{"compound": "In2Sc2N3F3", "space_group": "C2", "method": "DFT-PBEsol", "remark": "doubtful", "mh* (harmonic average over directions) [m_e]": 2.372}